Calculated properties

| Crystal | Symmetry | Case | Functional | Remark | Result |
|---|---|---|---|---|---|
| wurtzite BeO | P63mc | S on O's site, neutral, 1e20 defects/cm³ | HSE06 (partly with r2SCAN force constants) + T-matrix and Boltzmann transport | the same calculation in r2SCAN missed its lab check | average inverse phonon lifetime due to defects at 3 THz 0.38 ns⁻¹; average inverse phonon lifetime due to defects at 4 THz 1.5 ns⁻¹; average inverse phonon lifetime due to defects at 6 THz 16 ns⁻¹; average inverse phonon lifetime due to defects at 8 THz 120 ns⁻¹; average inverse phonon lifetime due to defects at 12 THz 78 ns⁻¹; average inverse phonon lifetime due to defects at 16 THz 73 ns⁻¹ |
| amorphous HfO2 film surface with an areal OH density of 6.7/nm² | - | tetrakis(dimethylamido)hafnium adsorbed on a full inhibitor layer of 1,2,4-triazole (bound by triazole + OH* → C2H2N3* + H2O; 4.2 per nm²), 1.19 nm² periodic slab model | transition-state theory on ωB97M-V//r2SCAN+rVV10 | not checked against measurements; one patch of a glass that a learned potential made; with estimated vibrations | Arrhenius desorption activation energy of the intact molecule at 250 °C 1.42 eV; base-10 logarithm of the rate constant for desorption of the intact molecule in s⁻¹ at 150 °C 5.1; base-10 logarithm of the rate constant for desorption of the intact molecule in s⁻¹ at 250 °C 8.4; base-10 logarithm of the rate constant for desorption of the intact molecule in s⁻¹ at 350 °C 10.5 |
| Al(OiPr)3 adsorbed on hydroxylated α-Al2O3(0001), with 15.3 bridging OH per nm² | - | non-dissociative adsorption, θ = 0.73 nm⁻² | r2SCAN+rVV10 | - | E_def(surface) 0.61 eV; molecular deformation energy on adsorption 1.07 eV; adsorbate-surface interaction energy relative to the deformed fragments -4.68 eV; non-local dispersion part of the adsorption energy -0.78 eV |
| 2H-WSe2 | P63/mmc | Ni on W's site | r2SCAN+rVV10 | - | nearest-neighbor Ni-Se distance (charge state +1) 2.32 angstrom; Δr(Ni) from the lattice site, q = +1 0.57 angstrom |
| HBr on the Si-terminated (111) surface of C54-phase TiSi2 | - | - | rev-vdW-DF2 | - | intra-adsorbate Br–H bond length 1.47 angstrom |
| amorphous phase of HfAl2O5 | - | one He atom, one cell's bottleneck, 4 Al/4 O ring, center 1.26 Å from nearest undisplaced glass atom, min. contact He–Al 1.84 Å | PBE0-D3(BJ) on r2SCAN+rVV10 geometries | not checked against measurements; a learned potential made the glass; bonds of the glass change | activation energy for permeation, from the gas phase to the top of the easiest path through the glass 2.02 eV; bottleneck energy of the easiest diffusion path through the glass, relative to the most stable site 1.74 eV |
| Si substituting for Ir at the Σ3 (111)[1-10] symmetric tilt grain boundary in IrAl with the CsCl structure | - | solute concentration at the boundary of 1 atom/0.62 nm² | r²SCAN | not checked against measurements; the fracture surfaces are metastable | free-surface minus interface segregation energy per solute atom (Rice-Wang, negative = embrittling), with the most stable site on either fracture surface -2.06 eV; solute-induced change in work of separation, with the solute at its most stable site on either fracture surface -0.53 J m⁻²; surface segregation energy from a substitutional site in bulk IrAl, solute at its most stable site on either fracture surface (negative if bound) -4.51 eV |
| wurtzite aluminium nitride | P63mc | complex of a B dopant on an Al site and the Al vacancy, most stable geometry for each charge state | DD-r2SCAN | not checked against measurements | transition level ε(2−/3−) measured from the VBM 3.63 eV; pressure dependence of the (-2/-3) level above EV, d(ET − EV)/dP 9 meV/GPa; shift per unit pressure of the (-2/-3) trap depth measured from the conduction band edge, EC − ET 35 meV/GPa |
| gas-phase dissociative electron attachment e⁻ + α-terpinene → C7H9⁻ (SMILES CC1=CC=[C]CC1) + iPr | - | parent molecule: 1-isopropyl-4-methyl-1,3-cyclohexadiene | r2SCAN-D4//ωB97X-D3(BJ) | not checked against measurements | thermochemical onset at 0 K 3.07 eV |
| hydroxylated h-La2O3(0001) with 10.0 OH nm⁻² | - | Cl atom (in Cl3Hf; bonded to Hf, and to La of the surface; accepting 2 H bonds from O; one of 2 alike) of the adsorbed product of the step O-H* + HfCl4 → O-HfCl3* + HCl, coverage 0.83 × 10¹⁴ cm⁻² | r2SCAN on r2SCAN+rVV10 geometries | one of several forms of this termination; the surface is metastable, as it has a lower form; the product may have lower forms | ground-state partial charge on Cl from Bader analysis -0.73 e; spread of the Cl 2p3/2 initial-state shifts across like atoms (highest minus lowest) 0.17 eV |
| AbbA BccB stacking configuration of a parallel InSe bilayer | - | at 4 GPa vertical pressure, sites listed from the bottom up, capitals for anions | optB86b-vdW | not checked against measurements; sensitive to the choice of valence shells | interlayer spacing d (between the facing atomic planes) 2.560 angstrom |
| stepped Ru(10-15) with one Ru atom at a depth of 2.3 Å replaced by Al | - | - | RPBE on rescaled rev-vdW-DF2 geometries | the same calculation in rev-vdW-DF2 missed its lab check on pure metals | Al_Ru defect formation energy with chemical potentials from solid Al and solid Ru -1.07 eV; segregation energy relative to the equivalent site 3.9 Å below the surface (negative if this site is favored) -0.28 eV |
| m-ZrO2(-111) surface hydroxylated with 4.5 bridge-bonded OH per nm² | - | reaction (O)2Zr(C5H5)(NMe2)* + H2O → (O)2Zr(C5H5)(OH)* + HNMe2 (co-reactant's ligand exchange; following O-H* + ZrCp(NMe2)3 → O-Zr(C5H5)(NMe2)2* + HNMe2 and then O-H* + O-Zr(C5H5)(NMe2)2* → (O)2Zr(C5H5)(NMe2)* + HNMe2; the grafted Zr is bonded to three O of the surface), 1.33 nm² simulation cell | HSE06-D3(BJ)//r2SCAN+rVV10 | not checked against measurements | pre-reaction adsorption energy, negative when bound -1.16 eV; reaction energy after desorption of the gaseous product, relative to the separated reactants -0.35 eV; E_rxn at the most stable site found (separated products vs. separated reactants) -0.57 eV; reaction energy from separated reactants to adsorbed products, before desorption -1.73 eV; energy needed to release the adsorbed product into the gas phase 1.37 eV |
| Rh(CH3)Cl2 on the Al/Rh-terminated (110) surface of RhAl | - | - | RPBE//rev-vdW-DF2 | the same calculation in rev-vdW-DF2 missed its lab check | formation energy taking Rh(s), CH4(g), HCl(g) and H2(g) as the reference states 0.20 eV |
| 4H-carborundum | P63mc | Ni dopant on a Si site, 4H polytype, charge -2, spin 1, on the hexagonal site of Si, about C3v symmetry, nucleus: Ni with 4 C at 2.01 to 2.03 Å, part of the defect and with the most spin | PBEsol on HSE06 geometries | transition-metal guests' couplings missed their lab check; much of the isotropic part may be the PAW potential's error; the orbital term is left out, and may be large | isotropic component of the nickel-61 hyperfine tensor 22.0 MHz |
| CH3I adsorbed on the α-cristobalite SiO2 (101) surface (4.9 single silanols nm⁻²) | - | non-dissociative adsorption, θ = 0.61 nm⁻² | ωB97M-V//r2SCAN+rVV10 | the same calculation in r2SCAN+rVV10 missed its lab check | adsorption energy, negative when adsorption is favourable -0.45 eV |